Computed values

According to a collision-limit estimate on r²SCAN-D4//PBE0-D3(BJ), the gas-phase reaction Mo(PF3)4 → Mo(PF3)3 + PF3 (remark: not checked against measurements) has an upper bound on log10(k∞/s⁻¹) at 200 °C of 2.0, an upper bound on log10(k∞/s⁻¹) at 300 °C of 4.9 and an upper bound on log10(k∞/s⁻¹) at 400 °C of 7.0. According to r2SCAN, the 12 O atoms (those within 4 Å of the defect) at an O vacancy (charge +2; the missing O was bonded to 2 In, 1 Ga and 1 Zn; nearest metals Zn at 2.1 Å, In at 2.5 Å, In at 2.5 Å, Ga at 2.7 Å and In at 3.5 Å) in amorphous mixed oxide of indium, gallium and zinc in the atomic proportions 3:1:1 (remark: not checked against measurements; a learned potential made the glass; includes a lasting rearrangement of the glass; without the cell's charged background, about 0.2 eV higher per unit of positive charge) has a mean initial-state O 1s core-level shift (CLS) in binding energy vs. the same atoms without the defect of 0.13 eV. At the TASK level, C15 Al2Sc (remark: not checked against measurements) shows a ρ₀λ figure of merit in the constant-mean-free-path approximation of 14.3 ×10⁻¹⁶ Ω m². According to transition-state theory on r²SCAN+rVV10, the reaction Hf(NMe2)4 → Hf(NMe2)3* + NMe2* (Hf(NMe2)4 = tetrakis(dimethylamido)hafnium) at a full inhibitor layer of HCOOH (bound by HCOOH → CHO2* + ½ H2; 6.7 per nm²) on clean Cu(111) (A = 1.48 nm², P = 10 Pa) (remark: not checked against measurements; a lower path may exist; the inhibitors move aside, over an unknown barrier; the product can fall back, so it assumes a further step that takes 1 s; with estimated vibrations) has a log10 of the net turnover frequency in s⁻¹ at 150 °C, neglecting competing reactions of -4.6, a log10 of the net turnover frequency in s⁻¹ at 250 °C, neglecting competing reactions of -7.2 and a log10 of the net turnover frequency in s⁻¹ at 350 °C, neglecting competing reactions of -9.0.